Simulation summary

- YPt2In in P63/mmc: PBEsol average volume per atom 20 Å³ per atom